Simulation summary

Task: estimate the r2SCAN+rVV10 result for BiCaBa2O6 in No. 225.
Answer: net moment 0.1 μB/atom

Q: What does DFT-r2SCAN give for MgPt in P213?
A: The net moment is 0.0 μB/atom.

Task: estimate the r2SCAN+U result for TcV3O6 in No. 146.
Answer: density 5.59 g/cm³ and energy above competing phases 17 meV/atom

Task: estimate the DFT-r2SCAN result for ZnRh2Ru3Si4 in No. 12.
Answer: net moment 0.0 μB/atom

Q: What does r2SCAN+rVV10 give for PdBa2H4 in No. 1?
A: The net moment is 0.0 μB/atom.

Task: estimate the DFT-r2SCAN result for the (011) surface of Zn3Ni2La in No. 38 (NM calculation).
Answer: surface energy 1.0 J/m2

Q: What does the study of a defect (r2SCAN, along one configuration coordinate) give for nitrogen replacing oxygen (NO) in RaSiO3 in No. 15?
A: The width of the defect's emission band at half its height, at 300 K is 0.75 eV and the defect's Huang-Rhys factor is 15.0.

Q: What does DFT-r2SCAN give for the (110) surface of MgZnSnO4 in P4122?
A: The surface energy is 1.4 J/m2.

Task: estimate the DFT-r2SCAN result for BeZnTe2 in No. 115.
Answer: density 5.36 g/cm³, energy above competing phases 19 meV/atom and cohesive energy 2.95 eV/atom

Task: estimate the DFT-r2SCAN result for HfSm2N3 in No. 164.
Answer: bulk modulus 195 GPa

Q: What does the study of doping limits (r2SCAN+rVV10, against HSE06's band edges) give for Al2CsSbTe2 in No. 115?
A: The p-type doping limit above the valence-band top is 0.13 eV, the n-type doping limit below the conduction-band bottom is -0.04 eV and the lower doping limit is -0.04 eV.

Q: What does PBEsol, for its lowest face give for Sc7NaN7 in No. 123?
A: The surface energy is 0.23 J/m² and the work function is 3.49 eV.